Simulation summary

ZnS in P3m1, at 300 K by DFT (r2SCAN) => median free path of the heat carriers 320 nm, median velocity of the phonons responsible for heat conduction 2.8 km s⁻¹, median phonon scattering time for heat-carrying modes 120 ps
BaNd2PtO5 in P4/mbm, #127, at 300 K by DFT (r2SCAN) => median free path of the heat carriers 12 nm, median velocity of the phonons responsible for heat conduction 2.3 km s⁻¹, median phonon scattering time for heat-carrying modes 5.3 ps
K2LiAlH6 in R-3m, #166, at 300 K by DFT (r2SCAN) => median free path of the heat carriers 54 nm, median velocity of the phonons responsible for heat conduction 3.5 km s⁻¹, median phonon scattering time for heat-carrying modes 14 ps
Y2Ti2O5S2 in I4/mmm, #139, at 600 K by DFT (r2SCAN) => median free path of the heat carriers 10 nm, median velocity of the phonons responsible for heat conduction 3.5 km s⁻¹, median phonon scattering time for heat-carrying modes 2.9 ps
CsNaHfO3 in Cmcm, #63, at 600 K by DFT (r2SCAN) => median free path of the heat carriers 9.0 nm, median velocity of the phonons responsible for heat conduction 2.2 km s⁻¹, median phonon scattering time for heat-carrying modes 5.0 ps
CaMg5As4 in P-3m1, #164, at 600 K by DFT (r2SCAN) => median free path of the heat carriers 5.0 nm, median velocity of the phonons responsible for heat conduction 2.8 km s⁻¹, median phonon scattering time for heat-carrying modes 1.7 ps
Nb2C in P-3m1, at 600 K by DFT (r2SCAN) => median free path of the heat carriers 80 nm, median velocity of the phonons responsible for heat conduction 2.8 km s⁻¹, median phonon scattering time for heat-carrying modes 19 ps
CaLa2F8 in C2/m, #12, at 300 K by DFT (r2SCAN) => median free path of the heat carriers 9.8 nm, median velocity of the phonons responsible for heat conduction 2.6 km s⁻¹, median phonon scattering time for heat-carrying modes 3.3 ps